Simulation summary

At the PET-OMat-S (machine-learned potential) level, Ru<sub>2</sub>PtAl<sub>3</sub> intermetallic (Cmmm, #65) shows a lowest zone-centre optic mode frequency (negative when imaginary) of 105.9 1/cm.